Relaxed structures from a DFT study of these cases, among others:
- a bilayer of GaSe-type Ga2SSe (S-Ga-Ga-Se from the bottom) in AbbA BccB stacking; sites lettered from the bottom, anions in capitals
- a bilayer of GaSe-type Ga2SSe (S-Ga-Ga-Se from the bottom) in AbbA CaaC stacking; sites lettered from the bottom, anions in capitals
- a bilayer of GaSe-type Ga2SSe (S-Ga-Ga-Se from the bottom) midway between AbbA BccB and AbbA CaaC stacking; sites lettered from the bottom, anions in capitals
- a bilayer of GaSe-type Ga2SSe (S-Ga-Ga-Se from the bottom) in AbbA AbbA stacking; sites lettered from the bottom, anions in capitals
- a bilayer of GaSe-type Ga2SSe (S-Ga-Ga-Se from the bottom) sliding from AbbA BccB to AbbA CaaC stacking; sites lettered from the bottom, anions in capitals
- a bilayer of GaSe-type Ga2SSe (S-Ga-Ga-Se from the bottom) with its upper layer shifted 1/6 of the cell's long diagonal from AbbA AbbA stacking; sites lettered from the bottom, anions in capitals
- a bilayer of GaSe-type Ga2SSe (S-Ga-Ga-Se from the bottom) with its upper layer shifted 5/12 of the cell's long diagonal from AbbA AbbA stacking; sites lettered from the bottom, anions in capitals
- a bilayer of GaSe-type Ga2SSe (S-Ga-Ga-Se from the bottom) with its upper layer shifted 7/12 of the cell's long diagonal from AbbA AbbA stacking; sites lettered from the bottom, anions in capitals

They can include metastable forms, forms that only their symmetry keeps from distorting, and reference structures, such as a clean host or a free molecule. Many lattices were held, and may come from another functional.

A free-standing sheet (4 Ga, 2 S and 2 Se atoms), relaxed in r2SCAN+rVV10:
8
Lattice="3.1732 -1.8321 0 3.1732 1.8321 0 0 0 27" pbc="T T F"
S 0 0 6.88
Ga 2.115 0 7.916
Ga 2.115 0 10.351
Se 0 0 11.554
S 0 0 15.448
Ga 2.115 0 16.484
Ga 2.115 0 18.918
Se 0 0 20.119

A free-standing sheet (4 Ga, 2 S and 2 Se atoms), relaxed in r2SCAN+rVV10 with the layers' lateral shift held:
8
Lattice="3.1732 -1.8321 0 3.1732 1.8321 0 0 0 27" pbc="T T F"
S 0.012 0 7.02
Ga 2.127 0 8.056
Ga 2.106 0 10.49
Se 6.334 0 11.693
S 1.071 0 15.309
Ga 3.182 0 16.344
Ga 3.162 0 18.779
Se 1.047 0 19.98

A free-standing sheet (4 Ga, 2 S and 2 Se atoms), relaxed in r2SCAN+rVV10:
8
Lattice="3.1732 -1.8321 0 3.1732 1.8321 0 0 0 27" pbc="T T F"
S 0 0 7.204
Ga 2.115 0 8.24
Ga 2.115 0 10.675
Se 0 0 11.876
S 2.115 0 15.125
Ga 4.231 0 16.16
Ga 4.231 0 18.594
Se 2.115 0 19.796

A free-standing sheet (4 Ga, 2 S and 2 Se atoms), relaxed in r2SCAN+rVV10 with the layers' lateral shift held:
8
Lattice="3.1732 -1.8321 0 3.1732 1.8321 0 0 0 27" pbc="T T F"
S 6.34 0 7.177
Ga 2.108 0 8.213
Ga 2.122 0 10.647
Se 0.007 0 11.849
S 2.639 0 15.152
Ga 4.757 0 16.187
Ga 4.764 0 18.621
Se 2.649 0 19.823

A free-standing sheet (4 Ga, 2 S and 2 Se atoms), relaxed in r2SCAN+rVV10 with the layers' lateral shift held:
8
Lattice="3.1732 -1.8321 0 3.1732 1.8321 0 0 0 27" pbc="T T F"
S 6.344 0 7.148
Ga 2.113 0 8.184
Ga 2.119 0 10.618
Se 0.001 0 11.82
S 3.174 0 15.181
Ga 5.292 0 16.216
Ga 5.287 0 18.65
Se 3.171 0 19.852

A free-standing sheet (4 Ga, 2 S and 2 Se atoms), relaxed in r2SCAN+rVV10 with the layers' lateral shift held:
8
Lattice="3.1732 -1.8321 0 3.1732 1.8321 0 0 0 27" pbc="T T F"
S 0.003 0 7.162
Ga 2.118 0 8.198
Ga 2.114 0 10.633
Se 6.342 0 11.834
S 3.708 0 15.167
Ga 5.824 0 16.202
Ga 5.811 0 18.636
Se 3.696 0 19.838

A free-standing sheet (4 Ga, 2 S and 2 Se atoms), relaxed in r2SCAN+rVV10:
8
Lattice="3.1732 -1.8321 0 3.1732 1.8321 0 0 0 27" pbc="T T F"
S 0 0 7.194
Ga 2.115 0 8.23
Ga 2.115 0 10.665
Se 0 0 11.865
S 4.231 0 15.135
Ga 0 0 16.17
Ga 0 0 18.605
Se 4.231 0 19.806

A free-standing sheet (4 Ga, 2 S and 2 Se atoms), relaxed in r2SCAN+rVV10 with the layers' lateral shift held:
8
Lattice="3.1732 -1.8321 0 3.1732 1.8321 0 0 0 27" pbc="T T F"
S 6.336 0 7.017
Ga 2.104 0 8.053
Ga 2.124 0 10.488
Se 0.013 0 11.69
S 5.275 0 15.311
Ga 1.047 0 16.347
Ga 1.07 0 18.781
Se 5.301 0 19.983

A free-standing sheet (4 Ga, 2 S and 2 Se atoms), relaxed in rev-vdW-DF2:
8
Lattice="3.1979 -1.8463 0 3.1979 1.8463 0 0 0 27" pbc="T T F"
S 0 0 6.87
Ga 2.132 0 7.921
Ga 2.132 0 10.373
Se 0 0 11.598
S 0 0 15.403
Ga 2.132 0 16.456
Ga 2.132 0 18.908
Se 0 0 20.13

A free-standing sheet (4 Ga, 2 S and 2 Se atoms), relaxed in rev-vdW-DF2 with the layers' lateral shift held:
8
Lattice="3.1979 -1.8463 0 3.1979 1.8463 0 0 0 27" pbc="T T F"
S 0.012 0 7.004
Ga 2.144 0 8.055
Ga 2.122 0 10.507
Se 6.382 0 11.731
S 1.079 0 15.27
Ga 3.206 0 16.322
Ga 3.188 0 18.774
Se 1.055 0 19.996

A free-standing sheet (4 Ga, 2 S and 2 Se atoms), relaxed in rev-vdW-DF2:
8
Lattice="3.1979 -1.8463 0 3.1979 1.8463 0 0 0 27" pbc="T T F"
S 0 0 7.192
Ga 2.132 0 8.243
Ga 2.132 0 10.695
Se 0 0 11.919
S 2.132 0 15.082
Ga 4.264 0 16.134
Ga 4.264 0 18.586
Se 2.132 0 19.808

A free-standing sheet (4 Ga, 2 S and 2 Se atoms), relaxed in rev-vdW-DF2 with the layers' lateral shift held:
8
Lattice="3.1979 -1.8463 0 3.1979 1.8463 0 0 0 27" pbc="T T F"
S 6.389 0 7.158
Ga 2.125 0 8.209
Ga 2.138 0 10.661
Se 0.007 0 11.884
S 2.659 0 15.116
Ga 4.795 0 16.168
Ga 4.801 0 18.62
Se 2.669 0 19.843

A free-standing sheet (4 Ga, 2 S and 2 Se atoms), relaxed in rev-vdW-DF2 with the layers' lateral shift held:
8
Lattice="3.1979 -1.8463 0 3.1979 1.8463 0 0 0 27" pbc="T T F"
S 6.394 0 7.129
Ga 2.13 0 8.18
Ga 2.135 0 10.632
Se 0.001 0 11.855
S 3.198 0 15.145
Ga 5.333 0 16.198
Ga 5.328 0 18.65
Se 3.196 0 19.872

A free-standing sheet (4 Ga, 2 S and 2 Se atoms), relaxed in rev-vdW-DF2 with the layers' lateral shift held:
8
Lattice="3.1979 -1.8463 0 3.1979 1.8463 0 0 0 27" pbc="T T F"
S 0.003 0 7.15
Ga 2.135 0 8.2
Ga 2.131 0 10.653
Se 6.391 0 11.875
S 3.737 0 15.124
Ga 5.869 0 16.177
Ga 5.857 0 18.629
Se 3.725 0 19.851

A free-standing sheet (4 Ga, 2 S and 2 Se atoms), relaxed in rev-vdW-DF2:
8
Lattice="3.1979 -1.8463 0 3.1979 1.8463 0 0 0 27" pbc="T T F"
S 0 0 7.179
Ga 2.132 0 8.23
Ga 2.132 0 10.683
Se 0 0 11.905
S 4.264 0 15.095
Ga 0 0 16.147
Ga 0 0 18.599
Se 4.264 0 19.821

A free-standing sheet (4 Ga, 2 S and 2 Se atoms), relaxed in rev-vdW-DF2 with the layers' lateral shift held:
8
Lattice="3.1979 -1.8463 0 3.1979 1.8463 0 0 0 27" pbc="T T F"
S 6.385 0 7.003
Ga 2.121 0 8.054
Ga 2.14 0 10.506
Se 0.013 0 11.73
S 5.316 0 15.27
Ga 1.056 0 16.323
Ga 1.078 0 18.775
Se 5.342 0 19.997

A free-standing sheet (4 Ga, 2 S and 2 Se atoms), relaxed in optB86b-vdW:
8
Lattice="3.1901 -1.8418 0 3.1901 1.8418 0 0 0 27" pbc="T T F"
S 0 0 6.877
Ga 2.127 0 7.93
Ga 2.127 0 10.378
Se 0 0 11.605
S 0 0 15.396
Ga 2.127 0 16.451
Ga 2.127 0 18.898
Se 0 0 20.123

A free-standing sheet (4 Ga, 2 S and 2 Se atoms), relaxed in optB86b-vdW with the layers' lateral shift held:
8
Lattice="3.1901 -1.8418 0 3.1901 1.8418 0 0 0 27" pbc="T T F"
S 0.012 0 7.006
Ga 2.139 0 8.06
Ga 2.116 0 10.508
Se 6.366 0 11.735
S 1.077 0 15.266
Ga 3.199 0 16.321
Ga 3.179 0 18.769
Se 1.052 0 19.994

A free-standing sheet (4 Ga, 2 S and 2 Se atoms), relaxed in optB86b-vdW:
8
Lattice="3.1901 -1.8418 0 3.1901 1.8418 0 0 0 27" pbc="T T F"
S 0 0 7.191
Ga 2.127 0 8.245
Ga 2.127 0 10.692
Se 0 0 11.918
S 2.127 0 15.082
Ga 4.254 0 16.137
Ga 4.254 0 18.585
Se 2.127 0 19.81

A free-standing sheet (4 Ga, 2 S and 2 Se atoms), relaxed in optB86b-vdW with the layers' lateral shift held:
8
Lattice="3.1901 -1.8418 0 3.1901 1.8418 0 0 0 27" pbc="T T F"
S 6.374 0 7.158
Ga 2.12 0 8.211
Ga 2.133 0 10.659
Se 0.007 0 11.885
S 2.653 0 15.115
Ga 4.783 0 16.17
Ga 4.789 0 18.618
Se 2.663 0 19.843

A free-standing sheet (4 Ga, 2 S and 2 Se atoms), relaxed in optB86b-vdW with the layers' lateral shift held:
8
Lattice="3.1901 -1.8418 0 3.1901 1.8418 0 0 0 27" pbc="T T F"
S 6.378 0 7.13
Ga 2.124 0 8.184
Ga 2.13 0 10.632
Se 0.001 0 11.858
S 3.191 0 15.143
Ga 5.32 0 16.198
Ga 5.315 0 18.645
Se 3.188 0 19.87

A free-standing sheet (4 Ga, 2 S and 2 Se atoms), relaxed in optB86b-vdW with the layers' lateral shift held:
8
Lattice="3.1901 -1.8418 0 3.1901 1.8418 0 0 0 27" pbc="T T F"
S 0.003 0 7.149
Ga 2.13 0 8.203
Ga 2.125 0 10.651
Se 6.375 0 11.876
S 3.728 0 15.124
Ga 5.855 0 16.179
Ga 5.842 0 18.626
Se 3.716 0 19.851

A free-standing sheet (4 Ga, 2 S and 2 Se atoms), relaxed in optB86b-vdW:
8
Lattice="3.1901 -1.8418 0 3.1901 1.8418 0 0 0 27" pbc="T T F"
S 0 0 7.179
Ga 2.127 0 8.233
Ga 2.127 0 10.68
Se 0 0 11.905
S 4.254 0 15.094
Ga 0 0 16.149
Ga 0 0 18.597
Se 4.254 0 19.822

A free-standing sheet (4 Ga, 2 S and 2 Se atoms), relaxed in optB86b-vdW with the layers' lateral shift held:
8
Lattice="3.1901 -1.8418 0 3.1901 1.8418 0 0 0 27" pbc="T T F"
S 6.369 0 7.005
Ga 2.116 0 8.059
Ga 2.136 0 10.507
Se 0.014 0 11.734
S 5.302 0 15.267
Ga 1.052 0 16.322
Ga 1.076 0 18.77
Se 5.33 0 19.994

A free-standing sheet (4 Ga, 2 S and 2 Se atoms), relaxed in LDA:
8
Lattice="3.1352 -1.8101 0 3.1352 1.8101 0 0 0 27" pbc="T T F"
S 0 0 6.958
Ga 2.09 0 7.998
Ga 2.09 0 10.404
Se 0 0 11.614
S 0 0 15.387
Ga 2.09 0 16.429
Ga 2.09 0 18.835
Se 0 0 20.042

A free-standing sheet (4 Ga, 2 S and 2 Se atoms), relaxed in LDA with the layers' lateral shift held:
8
Lattice="3.1352 -1.8101 0 3.1352 1.8101 0 0 0 27" pbc="T T F"
S 0.008 0 7.096
Ga 2.098 0 8.136
Ga 2.083 0 10.542
Se 6.261 0 11.752
S 1.054 0 15.249
Ga 3.141 0 16.291
Ga 3.128 0 18.697
Se 1.038 0 19.904

A free-standing sheet (4 Ga, 2 S and 2 Se atoms), relaxed in LDA:
8
Lattice="3.1352 -1.8101 0 3.1352 1.8101 0 0 0 27" pbc="T T F"
S 0 0 7.323
Ga 2.09 0 8.364
Ga 2.09 0 10.77
Se 0 0 11.979
S 2.09 0 15.021
Ga 4.18 0 16.063
Ga 4.18 0 18.47
Se 2.09 0 19.677

A free-standing sheet (4 Ga, 2 S and 2 Se atoms), relaxed in LDA with the layers' lateral shift held:
8
Lattice="3.1352 -1.8101 0 3.1352 1.8101 0 0 0 27" pbc="T T F"
S 6.264 0 7.281
Ga 2.084 0 8.321
Ga 2.096 0 10.727
Se 0.007 0 11.936
S 2.608 0 15.063
Ga 4.701 0 16.106
Ga 4.706 0 18.513
Se 2.616 0 19.72

A free-standing sheet (4 Ga, 2 S and 2 Se atoms), relaxed in LDA with the layers' lateral shift held:
8
Lattice="3.1352 -1.8101 0 3.1352 1.8101 0 0 0 27" pbc="T T F"
S 6.268 0 7.248
Ga 2.087 0 8.288
Ga 2.094 0 10.695
Se 0.002 0 11.904
S 3.136 0 15.096
Ga 5.229 0 16.139
Ga 5.223 0 18.545
Se 3.133 0 19.752

A free-standing sheet (4 Ga, 2 S and 2 Se atoms), relaxed in LDA with the layers' lateral shift held:
8
Lattice="3.1352 -1.8101 0 3.1352 1.8101 0 0 0 27" pbc="T T F"
S 0.003 0 7.27
Ga 2.093 0 8.31
Ga 2.089 0 10.717
Se 6.266 0 11.925
S 3.664 0 15.075
Ga 5.754 0 16.117
Ga 5.742 0 18.524
Se 3.652 0 19.731

A free-standing sheet (4 Ga, 2 S and 2 Se atoms), relaxed in LDA:
8
Lattice="3.1352 -1.8101 0 3.1352 1.8101 0 0 0 27" pbc="T T F"
S 0 0 7.305
Ga 2.09 0 8.345
Ga 2.09 0 10.752
Se 0 0 11.96
S 4.18 0 15.039
Ga 0 0 16.082
Ga 0 0 18.488
Se 4.18 0 19.696

A free-standing sheet (4 Ga, 2 S and 2 Se atoms), relaxed in LDA with the layers' lateral shift held:
8
Lattice="3.1352 -1.8101 0 3.1352 1.8101 0 0 0 27" pbc="T T F"
S 6.263 0 7.094
Ga 2.083 0 8.134
Ga 2.096 0 10.541
Se 0.008 0 11.75
S 5.216 0 15.251
Ga 1.038 0 16.293
Ga 1.053 0 18.699
Se 5.234 0 19.906

A free-standing sheet (4 Ga, 2 S and 2 Se atoms), relaxed in r2SCAN+rVV10 with the layers' lateral shift held:
8
Lattice="3.1732 -1.8321 0 3.1732 1.8321 0 0 0 27" pbc="T T F"
S 3.172 1.822 7.085
Ga 2.115 -0.011 8.121
Ga 2.117 0.009 10.556
Se 3.173 -1.82 11.758
S 3.173 0.447 15.243
Ga 5.29 0.451 16.279
Ga 5.288 0.467 18.713
Se 3.172 0.467 19.915
